First-principles data

compound  space group  system  theory  result
TiRu2RhAl2  Cmmm  +2.4% uniaxial strain along [010], other dimensions held  r2SCAN  D(E) averaged from about 0.2 eV below to about 0.2 eV above EF 0.357 states/eV per atom; energy relative to the unstrained structure 8.932 meV per atom; uniaxial stress (+ tensile, − compressive) 8.502 GPa
TiTaPdAl3  Amm2  -  MACE-MPA-0 (machine-learned potential)  mean atomic volume 15.7 Å³/atom
Cs2Cd2SnTe4  C2/m  -2% uniaxial strain along [100]  HSE06  theoretical band gap 1.63 eV
TiPtSi  P-62m  -  PET-OMat-S (machine-learned potential)  bulk modulus K 183 GPa